DFT results

Task: estimate the PBEsol result for BrCaI5In2Pb (No. 1).
Answer: shear modulus (Hill average) 4.20 GPa, Young's modulus (Hill average) 11.68 GPa, highest zone-centre vibration of the computed cell 173.1 cm⁻¹, energy of mixing from CaIn2PbBr6 and CaIn2PbI6 in the R3 structure 2.246 meV/atom, Poisson's ratio (Hill average) 0.391 and longitudinal speed of sound in a polycrystal 2.218 km/s

Q: What does PET-OMat-S (machine-learned potential) give for AuBi3Co (No. 11)?
A: The shear modulus (Hill average) is 13.46 GPa, the Young's modulus (Hill average) is 36.76 GPa, the Poisson's ratio (Hill average) is 0.366, the longitudinal speed of sound in a polycrystal is 2.346 km/s, the transverse speed of sound in a polycrystal is 1.079 km/s and the elastic Debye temperature is 123.2 K.

Task: estimate the PET-OMat-S (machine-learned potential) result for Cd5MgSTe5 (No. 156).
Answer: shear modulus (Hill average) 13.13 GPa, Young's modulus (Hill average) 35.17 GPa, elastic constant C11 54.80 GPa, elastic constant C12 30.02 GPa, elastic constant C13 23.98 GPa and elastic constant C33 62.92 GPa

Q: What does MACE-MPA-0 (machine-learned potential) give for GeRu2Si (No. 225)?
A: The shear modulus (Hill average) is 97.27 GPa, the Young's modulus (Hill average) is 262.4 GPa, the elastic constant C11 is 487.7 GPa, the elastic constant C12 is 189.2 GPa, the elastic constant C44 is 72.56 GPa and the Poisson's ratio (Hill average) is 0.349.

Q: What does MACE-MPA-0 (machine-learned potential) give for NiPdZn5 (No. 123) (remark: doubtful: it relaxed to a cell whose proportions differ from the given one's by over 8%)?
A: The shear modulus (Hill average) is 21.87 GPa, the Young's modulus (Hill average) is 60.77 GPa, the elastic constant C11 is 125.4 GPa, the elastic constant C12 is 59.27 GPa, the elastic constant C13 is 89.02 GPa and the elastic constant C33 is 102.2 GPa.

Q: What does MACE-MPA-0 (machine-learned potential) give for AuMo2Pt (No. 65)?
A: The shear modulus (Hill average) is 100.7 GPa, the Young's modulus (Hill average) is 268.9 GPa, the Poisson's ratio (Hill average) is 0.335, the longitudinal speed of sound in a polycrystal is 5.165 km/s, the transverse speed of sound in a polycrystal is 2.575 km/s and the elastic Debye temperature is 341.7 K.

Q: What does PET-MAD-S 1.6 (machine-learned potential) give for Rb3WS4 (I-43m)?
A: The shear modulus (Hill average) is 7.69 GPa, the Young's modulus (Hill average) is 19.50 GPa, the elastic constant C11 is 42.93 GPa, the elastic constant C12 is -0.49 GPa, the elastic constant C44 is 3.16 GPa and the highest zone-centre vibration of the computed cell is 421.3 cm⁻¹.

Q: What does MACE-MPA-0 (machine-learned potential) give for As2CsMg2Na (No. 99)?
A: The shear modulus (Hill average) is 12.56 GPa, the Young's modulus (Hill average) is 31.31 GPa, the elastic constant C11 is 59.73 GPa, the elastic constant C12 is 8.83 GPa, the elastic constant C13 is 11.41 GPa and the elastic constant C33 is 21.44 GPa.